DFT results

DFT (r2SCAN) predicts that an orthorhombic Th2Mn2In(130) slab (Cmmm, No. 65) has an E_vac − EF of 3.86 eV. DFT (PBEsol) predicts that a rhombohedral Hf2Ti5(10-17) slab (R-3m, No. 166) has an E_vac − EF of 3.33 eV. DFT (r2SCAN) gives an orthorhombic Mn2B(112) slab (Fddd, No. 70) an E_vac − EF of 4.18 eV. DFT (r2SCAN) gives the (100) surface of ThMnCoSn2 (P4/nmm) an E_vac − EF of 4.10 eV. DFT (r2SCAN) gives the (10-10) surface of Hf3IrC2 (P63/mmc) an E_vac − EF of 3.94 eV. DFT (PBEsol) gives a hexagonal ZrTa2N2(10-10) slab (P6_3/mmc, No. 194) an E_vac − EF of 3.70 eV. DFT (r2SCAN) predicts that a zinc-blende CrTe(100) slab has an E_vac − EF of 4.98 eV. DFT (r2SCAN) predicts that the (110) surface of Co2VSi (Fm-3m) has an E_vac − EF of 4.65 eV. DFT (r2SCAN) gives an arsenopyrite-type FeAsTe(11-1) slab an E_vac − EF of 4.84 eV. DFT (r2SCAN) gives an orthorhombic Hf2Ta2HgSi(101) slab (F222, No. 22) an E_vac − EF of 4.10 eV. DFT (PBEsol) predicts that a hexagonal Sc2Mn3Co(10-10) slab (P6_3/mmc, No. 194) (no spin) has an E_vac − EF of 3.24 eV. DFT (r2SCAN) predicts that a tetragonal Co3Si5(211) slab (I4/m, No. 87) has an E_vac − EF of 4.86 eV.